Ta(HN(CH3)2)(N(CH3)2)(NH) adsorbed on N-terminated ε-TaN(10-11) by rev-vdW-DF2 => shortest bond from adsorbate Ta to surface N 2.12 Å, shortest bond from adsorbate Ta to surface Ta 2.74 Å, shortest bond from adsorbate N to surface Ta 2.15 Å, longest Ta-N bond length within the adsorbate 2.24 Å, longest C-N bond length within the adsorbate 1.49 Å